First-principles data

PBEsol gives Sc3InN4 (Pmmm) a bulk modulus of 204 GPa.